crystal & symmetry & system & method & result \\
\hline
Mg-Zr-Co compound MgZr$_3$Co$_8$ & R3m & (10-14) face & r2SCAN & surface energy γ 2.28 J/m² \\
Ba2ZnWO6 & Fm-3m & - & Boltzmann equation in r2SCAN & r2SCAN coherence fraction κ$_C$/(κ$_P$ + κ$_C$) at room temperature 7.10 %; ratio of largest to smallest principal lattice thermal conductivity at room temperature from the phonon Boltzmann equation at the r²SCAN level 1.00; smallest principal value of the lattice thermal conductivity tensor at room temperature from the Boltzmann transport equation with r²SCAN 4.56 W/m·K; mode-averaged phonon linewidth normalized by frequency at room temperature with the r2SCAN meta-GGA 2.2 %; κ$_l$,avg (300 K, phonon BTE, r2SCAN) 4.56 W/m·K \\
SSb$_4$Sc$_5$ & I4/m & spin-orbit: if heavy & Eliashberg theory (on r2SCAN's linear response, with PBEsol's spin-orbit correction) & superconducting critical temperature T$_c$ from the isotropic Eliashberg equations 0.0 K; anisotropic Eliashberg T$_c$ (r2SCAN, with any spin-orbit correction) 0.0 K; EPC constant λ 0.26; Allen-Dynes logarithmic average frequency ω$_{ln}$ (r2SCAN, any SOC correction included) 12.2 meV; r2SCAN electronic specific heat coefficient γ, including any spin-orbit correction 7.77 mJ/(mol K²); product λ⟨ω²⟩ of EPC constant and mean square phonon frequency in r2SCAN, with any SOC correction 83 meV² \\
Rb2Au4Cd5 & Fmmm & (133) surface & r2SCAN & surface energy γ 0.43 J/m² \\
AgCd2AlSe2S2 & Cm & - & perturbation theory (r2SCAN) & ion-clamped dielectric constant passed to AMSET 6.0 \\
Mg2SnSe4 & Pnma & (100) surface & r2SCAN+rVV10 & surface energy γ 0.44 J/m² \\
hafnium aluminum nitride (Hf$_3$AlN) & Cmcm & - & Ziman's formula (on r2SCAN's electron-phonon coupling, with PBEsol's spin-orbit correction) & (1/ρ)(dρ/dT) of the phonon-limited resistivity at room temperature in r2SCAN with any SOC correction 0.381 % per K \\
Nb-Co compound Nb$_2$Co & I4/mcm & (321) face, spin-restricted & r2SCAN & E$_{vac}$ − E$_F$ 4.09 eV \\
K2LiAlAs2 & Ibam & - & r2SCAN+rVV10 & bulk modulus K 30 GPa \\
Y-Cu-Ga compound YCu$_9$Ga$_2$ & I4$_1$/amd & - & r2SCAN & net magnetic moment μ 0.00 μB per atom \\
Pd-Cu compound Pd$_4$Cu$_3$ & C2/m & (421) face & r2SCAN & surface energy γ 1.65 J/m² \\
chromium gallium carbide (Cr$_3$GaC$_2$) & P6$_3$/mmc & - & PBEsol & G 112 GPa; E 284 GPa \\